Computed values

According to DFT (PBEsol), neutral V_Ga (4-fold site) in YPtGa3 in I-4m2 (25-atom cell) has an electronic density of states near the Fermi level (within about 0.4 eV) of 0.465 states/eV per atom.